Calculated properties

LaPt2Si2 (Cmme), In substituting for Si (5-fold site), 1 in 12; rev-vdW-DF2; density of states within about 0.4 eV of the Fermi level 0.462 states/eV per atom
ZrWC2 (zirconium tungsten carbide) (P-6m2); SCAN; density of states within about 0.4 eV of the Fermi level 0.515 states/eV per atom
BGeRu4 (P4mm); revTPSS; density of states within about 0.4 eV of the Fermi level 0.811 states/eV per atom
CHf2N4Ti3 (R-3m), B_{N} (next to 3 Hf and 3 Ti), 8.33% B substitution; vdW-DF-cx; density of states within about 0.4 eV of the Fermi level 0.324 states/eV per atom
KNb4O5F (P4/mmm), B substituting for O (4-fold site), 10% B; r²SCAN; density of states within about 0.4 eV of the Fermi level 0.297 states/eV per atom
HfTa2C3 (hafnium tantalum carbide) (P-3m1), Ta_{Hf}^{0}, calculated in a cell of 24 atoms; TPSS; density of states within about 0.4 eV of the Fermi level 0.299 states/eV per atom
Ti3CN2 (P-3m1); DFT-LDA; density of states within about 0.4 eV of the Fermi level 0.354 states/eV per atom
MgAg intermetallic (P4/mmm), Au_{Ag}, 1-in-16 doping, with +1.5% equibiaxial strain parallel to (001); GGA-PBE; density of states within about 0.4 eV of the Fermi level 0.320 states/eV per atom